Calculated properties

* hexagonal La2O3 [P-3m1], Al on La's site next to Al on La's site, charge +1, spin 1/2, about C1 symmetry, nucleus: La with 7 O at 2.31 to 2.75 Å, 2.75 Å from the atom with the most spin: HSE06 (remark: the isotropic part lacks core polarization) isotropic ¹³⁹La hyperfine coupling a -8.98 MHz, axial ¹³⁹La hyperfine coupling b (A∥ = a + 2b) 20.3 MHz
* HZO (HfZrO$_{4}$) [Pc, monoclinic], pair made of a lanthanum dopant on a zirconium site and an aluminum dopant on a zirconium site (LaZr–AlZr), polar orthorhombic phase, Hf and Zr in alternate (001) planes, charge -1, spin 1/2, about C1 symmetry, nucleus: La with 8 O at 2.31 to 2.90 Å, part of the defect, 4.48 Å from the atom with the most spin: DD-PBE0 on HSE06 geometries (remark: this charge is never the stable one; the isotropic part lacks core polarization) isotropic ¹³⁹La hyperfine coupling a 71.1 MHz, axial ¹³⁹La hyperfine coupling b (A∥ = a + 2b) 24.0 MHz